Simulation summary

HSE06 with r²SCAN's spin-orbit shift predicts that WSeTe/MoSSe bilayer has a calculated E_g(MoSSe) of 1.938 eV and a calculated E_g(WSeTe) of 1.493 eV.